First-principles data

Crystal, Space group, Method, Average electronic part of the relative permittivity, Orientationally averaged refractive index in the long-wavelength limit, Birefringence (n_e − n_o)
NaLi2GaI4, I4/mmm, HLE16, 3.728, 1.931, -0.126